formula, case, method, remark, result
gaseous RuCl3, 10 Pa in 100 Pa of N2, unimolecular rate theory on CCSD(T)//PBE0-D3(BJ), the same calculation in ωB97M-V missed its lab check on main-group rates; the program warned about an electronic state; spin-orbit coupling is treated only roughly, "log10(k_max / s⁻¹) for total one-step unimolecular decomposition at 100 °C, with k_max an upper bound -18.3; log10(k_max / s⁻¹) for total one-step unimolecular decomposition at 200 °C, with k_max an upper bound -12.0; log10(k_max / s⁻¹) for total one-step unimolecular decomposition at 300 °C, with k_max an upper bound -8.0; log10(k_max / s⁻¹) for total one-step unimolecular decomposition at 400 °C, with k_max an upper bound -5.2; T at which k_uni,max = 0.01 s⁻¹ (upper bound, all one-step unimolecular decomposition channels) 575 °C"
gaseous HfI3, 10 Pa in 100 Pa of N2, unimolecular rate theory on ωB97M(2)//PBE0-D3(BJ), the same calculation in ωB97M-V missed its lab check on main-group rates, "log10(k_max / s⁻¹) for total one-step unimolecular decomposition at 100 °C, with k_max an upper bound -35.1; log10(k_max / s⁻¹) for total one-step unimolecular decomposition at 200 °C, with k_max an upper bound -25.0; log10(k_max / s⁻¹) for total one-step unimolecular decomposition at 300 °C, with k_max an upper bound -18.6; log10(k_max / s⁻¹) for total one-step unimolecular decomposition at 400 °C, with k_max an upper bound -14.1"
gaseous Ni(CH2CHCH2)Cp, 10 Pa in 100 Pa of N2, unimolecular rate theory on PBE0-D3(BJ), "the same calculation in ωB97M-V missed its lab check on main-group rates; the fastest channel needs a change of spin, so may be far slower", "log10(k_max / s⁻¹) for total one-step unimolecular decomposition at 100 °C, with k_max an upper bound -15.4; log10(k_max / s⁻¹) for total one-step unimolecular decomposition at 200 °C, with k_max an upper bound -7.9; log10(k_max / s⁻¹) for total one-step unimolecular decomposition at 300 °C, with k_max an upper bound -2.9; log10(k_max / s⁻¹) for total one-step unimolecular decomposition at 400 °C, with k_max an upper bound 0.5"